Computed values

Formula & Space group & Case & lab value & Functional & Remark & Result \\
\hline
Al$_{6}$AsP$_{2}$Sb$_{3}$ & Cm & ε = +1.6% along [001], all other strain components zero & - & PBE & - & electron effective mass m* 0.12 m0 \\
ordered Zr$_{0.5}$Ti$_{0.5}$O$_{2}$ & P2$_{1}$/m & at a pressure of 2.5 GPa & - & PET-OMat-S (machine-learned potential) & - & volume per atom 11 Å3/atom \\
MgCdSnGeO6 & R3 & - & - & SevenNet-l3i5 (machine-learned potential) & - & lowest optical-branch frequency at the BZ center (negative for an imaginary mode) 120.9 cm-1 \\
MoCrO$_{6}$ (molybdenum chromium oxide) & Amm2 & ε$_{biax}$ = +0.75% in the (001) plane & - & LAK & - & calculated minimum vertical band gap 2.146 eV \\
InGa$_{4}$AlAs$_{6}$ (indium gallium aluminum arsenide) & R3 & same cell size and shape as InGa$_{4}$AlP$_{6}$ & - & PBEsol & - & mean nearest-neighbour distance 2.372 Å; mean distance between the arsenic site and the 4 closest atoms 2.391 Å \\
ordered Sn$_{0.5}$Ge$_{0.25}$Si$_{0.25}$ & Pm & - & - & MACE-MPA-0 (machine-learned potential) & without LO-TO splitting & highest phonon wavenumber at q = 0 (without LO–TO splitting) 355 cm-1 \\
wurtzite AlSb & P63mc & -0.75% biaxial strain in the (0001) plane & - & PBE+D3(BJ) & - & strain energy per atom 1.261 meV per atom; avg. in-plane stress (+ = tension) -0.934 GPa \\
ScBN$_{2}$ & P3m1 & - & - & LDA & doubtful: it includes the strain energy of another functional's geometry & formation enthalpy -1.0 eV/atom \\
Cu$_{2}$ScAlO$_{4}$ (copper scandium aluminum oxide) & P$\bar{3}$m1 & - & - & PBE & - & formation enthalpy -2.1 eV/atom \\
B2 MnPd & - & ε = +2% along [001], all other strain components zero & unstrained MnPd (CuAuI type, P4/mmm): ordered moment 4.4 μB (for Mn, 298 K, neutron diffraction) & LDA (VWN) & - & density of states N(E) averaged over approximately E$_{F}$ ± 0.4 eV 0.624 states/eV per atom; highest spin magnetic moment among all atomic sites 3.726 μ_B \\
ZrWO5 & Pm & +2% biaxial strain in the (001) plane & - & PET-MAD-S 1.6 (machine-learned potential) & - & volume per atom 14 Å3/atom \\
Co-Ni-Cu-Al compound CoNiCuAl$_{3}$ & Pm & ε$_{biax}$ = -2.25% in the (010) plane & - & PBEsol & - & volume per atom 12 Å3/atom \\
α-sodium aluminate & R$\bar{3}$m & under uniaxial strain of +1% in the [1$\bar{1}$00] direction & - & PBE & - & electron effective mass m* 0.38 m0 \\
Ca3HfTi2O9 & P-3m1 & - & - & r2SCAN & - & hole effective mass (harmonic mean over directions) 1.286 m0 \\
MgInAlO$_{4}$ (magnesium indium aluminum oxide) & R3m & - & - & PBE0 & - & calculated minimum vertical band gap 4.970 eV \\
Sr2BiH & P4/mmm & - & - & PET-MAD-S 1.6 (machine-learned potential) & - & bulk modulus 31 GPa \\
NaH6TeO6F & R3 & -0.8% uniaxial strain along [0001] & - & PBEsol & - & electron effective mass m* 0.72 m0 \\
TiMo$_{4}$Cr$_{3}$N$_{8}$ (titanium molybdenum chromium nitride) & P3m1 & at a pressure of 4 GPa & - & r2SCAN & - & lattice parameter a 2.795 Å; unit cell dimension c 21.71 Å; mass per unit volume 7.909 g/cc; mean nearest-neighbour distance 2.086 Å; distance from nitrogen to the closest atom in its first coordination shell 2.022 Å; longest N–neighbour distance in the first coordination sphere 2.203 Å \\
Nb-W-Co-Cu compound Nb$_{3}$W$_{3}$Co$_{6}$Cu & Cm & - & - & PET-OMat-S (machine-learned potential) & - & formation enthalpy -0.1 eV/atom \\
Re$_{5}$As$_{4}$ (rhenium arsenide) & I4/m & - & - & PBE & - & formation enthalpy 0.1 eV/atom \\
CSi$_{7}$ & Cm & ε$_{biax}$ = +1.5% in the (001) plane & - & r2SCAN & - & density of states N(E) averaged over approximately E$_{F}$ ± 0.2 eV 0.035 states/eV per atom; strain energy per atom 5.491 meV per atom; avg. in-plane stress (+ = tension) 3.316 GPa \\
Al$_{4}$P$_{2}$AsSb & Pmm2 & under uniaxial strain of +3% in the [001] direction & - & GFN1-xTB (tight binding) & - & strain energy per atom 3.625 meV per atom; longitudinal stress in uniaxial tension (+) or compression (−) 1.815 GPa \\
Ru$_{2}$CoNiSi$_{8}$ (ruthenium cobalt nickel silicide) & Cm & - & - & PET-OMat-S (machine-learned potential) & without LO-TO splitting & highest phonon wavenumber at q = 0 (without LO–TO splitting) 398 cm-1 \\
CdMn$_{4}$S$_{5}$ (cadmium manganese sulfide) & R$\bar{3}$m & ε$_{biax}$ = +1.5% in the (0001) plane & - & PBEsol & doubtful & strain energy per atom 2.592 meV per atom \\